Computed values

Compound & Symmetry & Method & Result \\
\hline
Ir1 Ni1 Zr1 & P63/mmc & DFT (r2SCAN) & 4d orbital population per Zr atom (occupied states) 3.1; occupied Zr 4d band centre relative to E_F -3.08 eV; 3d orbital population per Ni atom (occupied states) 8.9; occupied Ni 3d band centre relative to E_F -1.98 eV; 5d orbital population per Ir atom (occupied states) 8.0; occupied Ir 5d band centre relative to E_F -3.09 eV \\
La1 Sb1 Sn2 & P4/mmm & r2SCAN+rVV10 & 5d orbital population per La atom (occupied states) 2.3; occupied La 5d band centre relative to E_F -3.16 eV; 4f orbital population per La atom (occupied states) 0.3; occupied La 4f band centre relative to E_F -1.22 eV; 5s orbital population per Sn atom (occupied states) 1.5; occupied Sn 5s band centre relative to E_F -6.97 eV \\
As1 Dy1 Pt1 & P63/mmc & DFT (r2SCAN) & 5d orbital population per Dy atom (occupied states) 2.1; occupied Dy 5d band centre relative to E_F -3.29 eV; 5d orbital population per Pt atom (occupied states) 8.9; occupied Pt 5d band centre relative to E_F -3.76 eV; 4s orbital population per As atom (occupied states) 1.5; occupied As 4s band centre relative to E_F -12.02 eV \\
Ta4Ir2N & Fd-3m & DFT (r2SCAN) & 5d orbital population per Ta atom (occupied states) 3.8; occupied Ta 5d band centre relative to E_F -3.44 eV; 5d orbital population per Ir atom (occupied states) 7.8; occupied Ir 5d band centre relative to E_F -4.03 eV; 2p orbital population per N atom (occupied states) 4.1; occupied N 2p band centre relative to E_F -6.42 eV \\
Cu3 F4 K2 O12 P4 & P21/c & r2SCAN+U & 2p orbital population per O atom (occupied states) 5.1; band center ε_2p − E_VBM of occupied O states -2.94 eV; 2p orbital population per F atom (occupied states) 5.5; band center ε_2p − E_VBM of occupied F states -5.43 eV \\
Al12 Cu1 Zn3 & P4/mmm & DFT (r2SCAN) & 3d orbital population per Cu atom (occupied states) 9.7; occupied Cu 3d band centre relative to E_F -3.83 eV; 3d orbital population per Zn atom (occupied states) 9.9; occupied Zn 3d band centre relative to E_F -7.96 eV; 3p orbital population per Al atom (occupied states) 2.3; occupied Al 3p band centre relative to E_F -4.58 eV \\
Ca3 Pt2 Zn1 & Pnma & DFT (r2SCAN) & 5d orbital population per Pt atom (occupied states) 9.5; occupied Pt 5d band centre relative to E_F -2.93 eV; 3d orbital population per Zn atom (occupied states) 10; occupied Zn 3d band centre relative to E_F -7.54 eV \\
Ca1 Ge1 Pd1 & Pnma & DFT (r2SCAN) & 4d orbital population per Pd atom (occupied states) 9.4; occupied Pd 4d band centre relative to E_F -3.30 eV; 4s orbital population per Ge atom (occupied states) 1.6; occupied Ge 4s band centre relative to E_F -8.57 eV; 4p orbital population per Ge atom (occupied states) 3.4; occupied Ge 4p band centre relative to E_F -2.55 eV \\
Mn1 Ni5 Te1 & P4/mmm & DFT (r2SCAN) & 5p orbital population per Te atom (occupied states) 4.3; occupied Te 5p band centre relative to E_F -5.14 eV \\
Cu1 Ga4 Pd1 Sr2 & Amm2 & DFT (r2SCAN) & 4p orbital population per Ga atom (occupied states) 2.5; occupied Ga 4p band centre relative to E_F -2.61 eV \\
Ge4 Pd3 Pt1 & Pm & DFT (r2SCAN) & 4d orbital population per Pd atom (occupied states) 9.2; occupied Pd 4d band centre relative to E_F -4.03 eV; 5d orbital population per Pt atom (occupied states) 8.9; occupied Pt 5d band centre relative to E_F -4.28 eV; 4s orbital population per Ge atom (occupied states) 1.5; occupied Ge 4s band centre relative to E_F -9.06 eV \\
H2 N1 O5 Pr1 & P21 & r2SCAN+rVV10 & 2p orbital population per O atom (occupied states) 4.6; band center ε_2p − E_VBM of occupied O states -2.43 eV \\